- Ca2RuMnO6 in P21/c: PBE+U largest spin moment on one atom 3.790 μB
- Ca3CoIrO6 in C2/c: r2SCAN largest spin moment on one atom 2.710 μB
- VCuBr2F in P2/m, #10: PBEsol largest spin moment on one atom 1.942 μB
- CoCr2VO6 (cobalt chromium vanadium oxide) in C2, #5: r2SCAN largest spin moment on one atom 2.860 μB
- Cr2AlSn2 intermetallic in Cmce, #64: PBE largest spin moment on one atom 2.020 μB
- EuPdIn intermetallic in Pnma, #62: PBE+U largest spin moment on one atom 6.740 μB
- Mn3VAs3 (manganese vanadium arsenide) in C2/m, #12: PBE largest spin moment on one atom 3.100 μB
- MnGeS2 in C2/m, -1.5% biaxial strain in the (001) plane: r2SCAN largest spin moment on one atom 4.342 μB